1. V_As defect in the interface region of HfO₂ on GaAs(110), 7.1 Å into the GaAs from interface 1, the upper (110) face of GaAs against HfO2, at a site bonded to 4 Ga: TASK (remark: one site in one model; a metastable level in HSE06; the same calculation in HSE06 missed its lab check) E(+1/0) − EV, with EV of GaAs 0.60 eV, E(0/-1) − EV, with EV of GaAs 0.56 eV
2. the gas-phase abstraction Al(CH3CH(CH3)O)(CH3)2 + NH2 → Al(CH3C(CH3)O)(CH3)2 + NH3: PW6B95-D3(BJ)//ωB97X-D3(BJ) ΔH of reaction at 298 K -68.4 kJ/mol
3. ordered Hf₀.₅Zr₀.₅O₂ [Pc], complex of Mg incorporated on the Hf sublattice and Sr incorporated on the Hf sublattice (Mg_Hf–Sr_Hf), polar orthorhombic phase, Hf and Zr in alternate (001) planes, charge -1, spin 1/2, about C1 symmetry: PBEsol on HSE06 geometries (remark: this charge is never the stable one) net unpaired spin on all hafnium atoms combined 0.00 electrons, net unpaired spin on all magnesium atoms combined 0.00 electrons, net unpaired spin on all oxygen atoms combined 1.00 electrons, net unpaired spin on all strontium atoms combined 0.01 electrons, net unpaired spin on all zirconium atoms combined -0.01 electrons
4. intermediate of the gas-phase reaction Ru(C2H5)Cp(CO)2 + C6H5OH → Ru(OC6H5)Cp(CO)2 + C2H6, singlet, whose only reacting bonds are the old Ru-C and the new H-C, off the path; second reactant: a molecular model of a phenolic hydroxyl; surface modeled: an oxidised carbon mask, or a resist: ωB97M-V//ωB97X-D3(BJ) (remark: not checked against measurements) relative enthalpy ΔH at 298 K (isolated reactants taken as zero) 144.3 kJ/mol
5. monoclinic zirconium(IV) oxide, complex of La incorporated on the Zr sublattice and an O-site vacancy (La_Zr–V_O), charge -2, spin 1/2, on the O site with 3 Zr at a mean 2.09 Å, about C1 symmetry, nucleus: Zr with 7 O at 2.06 to 2.26 Å, 3.55 Å from the atom with the most spin: PBEsol on HSE06 geometries integrated spin magnetization in the atom's Voronoi volume 0.009 electrons
6. bare Pd(111), surface Pd atom (bonded to 9 Pd, and to N of the adsorbate; 0.2 Å above the adsorbate-free surface's top heavy atom) beside intact adsorbed SiMe3(NMe2), coverage 0.95 per nm²: r²SCAN on r²SCAN+rVV10 geometries ground-state Bader charge of Pd 0.10 e, final-state partial charge on Pd from Bader analysis, including the charge of the core hole 0.25 e
7. lithium fluoride (LiF) [Fm3̄m], cleavage along the (211) plane, cut between atomic planes 0.81 Å apart, with Li and F outermost on both sides: r2SCAN meta-GGA rigid decohesion energy at an opening of 1.05 Å 1.811 J/m², rigid decohesion energy at an opening of 1.4 Å 2.428 J/m², rigid decohesion energy at an opening of 1.9 Å 3.076 J/m², rigid decohesion energy at an opening of 2.6 Å 3.604 J/m², rigid decohesion energy at an opening of 3.6 Å 3.933 J/m², energy per unit area to pull the two halves far apart without relaxation 4.135 J/m²
8. hydroxyl-terminated monoclinic HfO₂(1̄11) with 2.3 terminal and 2.3 bridged OH per nm², band of the torsion of OH bonded to Hf (mixed with the motion of the slab's own bonds; one mode per cell) at the reacting site before the step O-H* + MoOCl4 → O-MoOCl3* + HCl, 1.3 nm² cell: DFT (PBEsol) (remark: such values missed their lab check in r2SCAN+rVV10; other bonds also changed, which the equation doesn't show; less sure, as it couples to atoms that were held) harmonic frequency ω 553 1/cm